DFT results

Calculations on GaV$_3$O$_8$ (space group Cm) (FM spin arrangement) with r²SCAN yield a highest spin moment of any atom of 0.989 Bohr magnetons.